Computed values

We ran HSE06 hybrid DFT on AgGaSTe (Cc, monoclinic) and found that its minimum interatomic distance is 2.316 Å. When Fe replacing Al in NiCuAl₂ (Fm3̄m, cubic) (1 in 16) is calculated with WC, the mean density of states in a window of roughly ±0.4 eV centred on E_F is 0.314 states/eV per atom, the DOS spin polarization near E_F is -12.09 %, the total spin magnetic moment of the cell is 3.012 μ_B and the highest spin magnetic moment among all atomic sites is 2.588 μ_B. We ran MACE-MPA-0 (machine-learned potential) on ZrRu₂Ge₂ (I4/mmm, tetragonal) and found that its B_0 is 159 GPa. We ran MACE-MPA-0 (machine-learned potential) on MgAg₂Cu (Fm3̄m, cubic) (remark: without LO-TO splitting) and found that its maximum zone-center phonon frequency (no LO-TO splitting) is 230 cm-1. We ran HSE06 hybrid DFT on a slab cut parallel to the (010) plane of Bi₅Sb₇ (about 13 Å thick ({11-20} on the underlying hexagonal axes)) and found that its ionization potential (IP) is 4.48 eV. We ran r2SCAN+rVV10 on a (100)-oriented surface of CaZn₃Ga (I4mm, tetragonal) (6.3 Å film) (remark: doubtful: it includes the strain energy of another functional's geometry) and found that its surface energy σ is 1.20 J m-2. When beta-zinc diphosphide is calculated with rVV10 (remark: doubtful: it includes the strain energy of another functional's geometry), the formation energy is -0.25 eV atom⁻¹. Experiment gives ZnP2 (tetragonal, P41212) a formation enthalpy of -101.7 kJ/mol, or -0.3513 eV/atom (298 K). When a (112̄0)-oriented surface of MoZnInF₆ (P312, trigonal) (11.0 Å film) is calculated with HSE06 hybrid DFT, the ionization potential (IP) is 5.91 eV. When Ta2RhCo (Pmmm) is calculated with DFT-LDA, the theoretical band gap is 0.00 eV. When a (112̄0)-oriented surface of Sc₂CS (P6₃/mmc, hexagonal) (8.5 Å film) is calculated with rev-vdW-DF2 (remark: doubtful: it includes the strain energy of another functional's geometry), the surface energy σ is 1.96 J m-2. We ran r2SCAN meta-GGA on a (101̄0)-oriented surface of CoMoP₂ (P6₃/mmc, hexagonal) (14.2 Å film) and found that its work function φ is 5.04 eV. We ran HSE06 hybrid DFT on a (100)-oriented surface of Sr₄BiTe₂Br (I4/mmm, tetragonal) (13.2 Å film) and found that its theoretical E_g (direct) is 1.756 eV. We ran HISS+SOC on a (112̄0)-oriented surface of RbLiGeF₆ (P312, trigonal) (7.8 Å film) and found that its theoretical E_g (direct) is 6.547 eV. We ran r2SCAN meta-GGA on the (10-10) surface of Zr3RhCo2Ga3 (P-62m) (18.0 Å film) and found that its work function φ is 4.03 eV. We ran HSE06 hybrid DFT on a (110)-oriented surface of NbMo₂Pt (Ama2, orthorhombic) (6.1 Å film) and found that its theoretical band gap is 0.00 eV. When the (001) surface of Li2Cu2TiS4 (I-42m) (11.2 Å film) is calculated with DFT-LDA (remark: doubtful: it includes the strain energy of another functional's geometry), the surface energy σ is 0.59 J m-2.